Si(100)-2×1 fully terminated by H–Si–Si–H dimers, reaction Si-H* + Si3H8 → Si-SiH2(SiH3)* + SiH4 (ligand exchange on a hydrogen-ended surface), 1.18 nm² cell / rev-vdW-DF2//r2SCAN+rVV10 (remark: not checked against measurements) / adsorption energy before reaction (negative if bound): -0.51 eV / reaction energy (from the separated reactants to the separated products): -0.44 eV / reaction energy (from the separated reactants to the adsorbed products, before desorption): -0.62 eV / desorption energy of the gaseous product: 0.18 eV
α-quartz SiO2(0001) with 9.7 geminal silanols per nm², etch step (*O)SiF3 + PF3(g) → *OPF2 + SiF4(g) (PF3 breaking the last Si-O back bond; once the site has reacted with 1 HF), 1.44 nm² cell / RPBE//r2SCAN+rVV10 (remark: not checked against measurements) / adsorption energy before reaction (negative if bound): 0.19 eV / reaction energy (from the separated reactants to the separated products): 0.06 eV / reaction energy (from the separated reactants to the separated products, at the best site found): -0.15 eV / reaction energy (from the separated reactants to the adsorbed products, before desorption): 0.20 eV
hydroxylated m-HfO2(-111) slab carrying 2.3 terminal OH, 2.3 bridging OH and 2.3 H2O per square nanometre, reaction O-H* + AlCl3 → O-AlCl2* + HCl (first ligand exchange), 1.31 nm² cell / r2SCAN+rVV10 (remark: not checked against measurements; includes a rearrangement of the surface; other bonds change too) / adsorption energy before reaction (negative if bound): -3.04 eV
clean Ge(111) 2×2 surface with Ge adatoms, reaction Sb(CH3)3(g) → Sb(CH3)2* + CH3* (dissociative adsorption; Sb(CH3)2 goes to the Ge adatom and CH3 to the Ge rest atom) at an adatom and the nearest rest atom (bare Ge and bare Ge), 1.66 nm² cell / RPBE//r2SCAN+rVV10 (remark: not checked against measurements) / adsorption energy before reaction (negative if bound): 0.19 eV / reaction energy (from the separated reactants to the product): -0.73 eV